Simulation summary

| Compound | Symmetry | Method | net magnetization [μB per atom] |
|---|---|---|---|
| Fe₄NiP | P3m1 | DFT-r2SCAN | 1.82 |